Simulation summary

Task: estimate the ωB97M-V//r²SCAN+rVV10 result for the reaction Ru(tmm)(CO)3 → Ru(tmm)(CO)2* + CO (Ru(tmm)(CO)3 = tricarbonyl(trimethylenemethane)ruthenium) on amine-functionalized monoclinic HfO₂(001) bearing 3.8 bridging NH₂ and 3.8 bridging OH groups per square nanometer (cell footprint 1.06 nm²) (remark: r2SCAN+rVV10 missed its lab check on barriers; a lower path may exist; a lower, reacted state exists; the slab has a lower form).
Answer: activation barrier (from the adsorbed state) 1.50 eV

Task: estimate the r²SCAN+rVV10 result for the reaction C4H4N* + H2 → pyrrole + H* at a full inhibitor layer of pyrrole (bound by pyrrole → C4H4N* + ½ H2; 3.9 per nm²) on bare TiN(100) (1.78 nm² cell) (remark: this method missed its lab check on layers' densities and losses; a lower path may exist; includes a rearrangement of the surface).
Answer: activation barrier (from the adsorbed state) 0.89 eV